Simulation summary

compound  symmetry  case  theory  remark  formation energy [eV]
tetragonal ordered Sn₀.₁Si₀.₉  I4̄  v_Sn× defect, 40-atom cell, Sn-rich  HSE06  doubtful: it includes the strain energy of another functional's geometry  4.4